{"compound": "amorphous InGaZnO₄ with 6.9 OH/nm²", "system": "band of the C-C stretch of CH3 bonded to C (mixed with the rock of CH3 bonded to C; the 2nd highest in wavenumber of 4 such; one mode per cell) at the reacting site before the step O-SiH2(NHtBu)* + H2O → O-SiH2(OH)* + tBuNH2 (earlier: SiH2(NHtBu)2 binds at O-H and loses NHtBu as tBuNH2), cell covering 1.2 square nanometres", "method": "GGA-PBEsol", "remark": "not checked against measurements; one small patch, and a learned potential made the glass", "infrared intensity per cell for polarization perpendicular to the surface [km/mol]": 2.4}
{"compound": "Si(100)-(2×1), with one OH and one H on each dimer, and every OH on the same side of the row", "system": "band of the bend of OH bonded to Si (one mode per cell) at the reacting site after the step O-H* + MoO2Cl2 → O-MoO2Cl* + HCl, 1.2 nm² cell", "method": "GGA-PBEsol", "remark": "not checked against measurements; the product may have lower forms", "infrared intensity per cell for polarization perpendicular to the surface [km/mol]": 99}
{"compound": "Mo(110) with no preadsorbed species", "system": "band of the bend of CH bonded to two C and two Mo (mixed with the C-C stretch of CH bonded to two C and two Mo; the 3rd highest in wavenumber of 7 such; 2 modes per cell) at the reacting site after the step RuCp2 → Ru(C5H5)* + C5H5*, cell covering 1.1 square nanometres", "method": "r2SCAN+rVV10", "remark": "not checked against measurements; the product may have lower forms", "infrared intensity per cell for polarization perpendicular to the surface [km/mol]": 0.1}
{"compound": "AlN(10-10), with one NH2 on each top Al and one H on each top N", "system": "band of the antisymmetric N-H stretch of NH2 bonded to Al and Hf (one mode per cell) at the reacting site before the step N-H* + N-Hf(NH2)3* → (N)2Hf(NH2)2* + NH3 (earlier: HfCl4 binds at N-H and loses Cl as HCl, then NH3 replaces the grafted group's Cl with NH2, releasing HCl (three times)), 0.9 nm² cell", "method": "GGA-PBEsol", "remark": "not checked against measurements; another conformer than in r2SCAN+rVV10; rough, from few k-points", "I_IR per cell (in-plane, x + y) [km/mol]": 8.2}
{"compound": "bare β-Ga2O3(010)", "system": "band of the Hf-O stretch of O bonded to Ga and Hf (mixed with the Ga-O stretch of O bonded to Ga and Hf; one mode per cell) at the reacting site after the step HfCl4 → HfCl3* + Cl*, 1.4 nm² cell", "method": "GGA-PBEsol", "remark": "not checked against measurements; other bonds also changed, which the equation doesn't show; the product may have lower forms; rough, from few k-points", "I_IR per cell (in-plane, x + y) [km/mol]": 630}
{"compound": "amorphous SiO2 with 4.1 OH per nm²", "system": "band of the Si-O stretch of OH bonded to Si (the lower in wavenumber of 2 such; one mode per cell) at the reacting site after the step O-H* + SiMe2(NMe2)2 → O-SiMe(NMe2)2* + CH4, 1.5 nm² cell", "method": "r2SCAN+rVV10", "remark": "not checked against measurements; one small patch, and a learned potential made the glass; the product may have lower forms", "infrared intensity per cell for polarization perpendicular to the surface [km/mol]": 4.7}
{"compound": "p(2×2) asymmetric-dimer phase of bare Ge(100)", "system": "band of the C-H stretch of CH2 bonded to C and N (the lower in wavenumber of 2 such; one mode per cell) at the reacting site after the step Hf(NEtMe)4 → Hf(NEtMe)3* + NEtMe*, cell covering 1.3 square nanometres", "method": "r2SCAN+rVV10", "remark": "not checked against measurements; the product may have lower forms", "infrared intensity per cell for polarization perpendicular to the surface [km/mol]": 15}
{"compound": "hydroxylated α-Al₂O₃(0001) slab bearing 15.3 bridging OH per square nanometer of surface", "system": "band of the bend of OH bonded to two Al (mixed with the rock of CH3 bonded to Al; the 4th highest in wavenumber of 4 such; one mode per cell) at the reacting site after the step O-SiMe3* + AlMe3 → O-AlMe2* + SiMe4 (earlier: SiMe3(NMe2) binds at O-H and loses NMe2 as HNMe2), cell covering 1.4 square nanometres", "method": "r2SCAN+rVV10", "remark": "not checked against measurements; the product may have lower forms; less sure, as it couples to atoms that were held", "infrared intensity per cell for polarization perpendicular to the surface [km/mol]": 0.2}
{"compound": "β-Si3N4(0001) with 6.0 NH2 and 6.0 NH per nm²", "system": "band of the symmetric N-H stretch of weakly hydrogen-bonded NH2 bonded to Si (7 modes per cell) at the reacting site before the step N-H* + HfI4 → N-HfI3* + HI, 1.5 nm² cell", "method": "GGA-PBEsol", "remark": "not checked against measurements", "infrared intensity per cell for polarization perpendicular to the surface [km/mol]": 16}
{"compound": "Ru(0001) with no preadsorbed species", "system": "band of the in-plane vibration of H bonded to three Ru (the lower in wavenumber of 2 such; 3 modes per cell) at the reacting site after the step SiH3* → SiH2* + H* (earlier: SiH4 dissociates at its bond to H), cell covering 1.0 square nanometres", "method": "r2SCAN+rVV10", "remark": "not checked against measurements; other bonds also changed, which the equation doesn't show; the product may have lower forms", "infrared intensity per cell for polarization perpendicular to the surface [km/mol]": 0.0}
{"compound": "adsorbate-free monoclinic ZrO₂(1̄11)", "system": "band of the rock of CH3 bonded to N (mixed with the antisymmetric N-C stretch of CH3 bonded to N; the 3rd highest in wavenumber of 3 such; one mode per cell) at the reacting site after the step SiMe3(NMe2) → SiMe3* + NMe2*, cell covering 1.3 square nanometres", "method": "rev-vdW-DF2", "remark": "not checked against measurements; the product may have lower forms", "infrared intensity per cell for polarization perpendicular to the surface [km/mol]": 0.8}
{"compound": "bare Rh(111)", "system": "band of the O-C stretch of CH3 bonded to O (one mode per cell) at the reacting site before the step OMe* + H* → MeOH (earlier: MeOH dissociates at a bond to H), 1.0 nm² cell", "method": "r2SCAN+rVV10", "remark": "not checked against measurements", "infrared intensity per cell for polarization perpendicular to the surface [km/mol]": 58}
{"compound": "hydroxylated bixbyite Y2O3(111), with 3.1 bridging OH per nm²", "system": "band of the rock of CH3 bonded to Si (the highest in wavenumber of 3 such; 3 modes per cell) at the reacting site after the step O-H* + SiMe3(NMe2) → O-SiMe3* + HNMe2, 1.9 nm² cell", "method": "r2SCAN+rVV10", "remark": "not checked against measurements; the product may have lower forms", "infrared intensity per cell for polarization perpendicular to the surface [km/mol]": 13}
{"compound": "hydroxylated monoclinic HfO₂(1̄11) slab carrying 2.3 bridging and 2.3 terminal OH groups per square nanometer", "system": "band of the Al-C stretch of CH3 bonded to Al and Hf (mixed with the Al-O stretch of OH bonded to Al and Hf; one mode per cell) at the reacting site after the step O-H* + AlMe3 → O-AlMe2* + CH4, cell covering 1.3 square nanometres", "method": "r2SCAN+rVV10", "remark": "not checked against measurements; the product may have lower forms", "infrared intensity per cell for polarization perpendicular to the surface [km/mol]": 1.2}
{"compound": "2×1 reconstruction of clean Si₀.₅Ge₀.₅(001)", "system": "band of the Si-H stretch of SiH bonded to two Ge and Si (one mode per cell) at the reacting site after the step SiH3CH3(g) → SiH2CH3* + H* (at the two atoms of one dimer (bare Si and bare Si)), cell covering 2.5 square nanometres", "method": "rev-vdW-DF2", "remark": "not checked against measurements; the product may have lower forms", "infrared intensity per cell for polarization perpendicular to the surface [km/mol]": 13}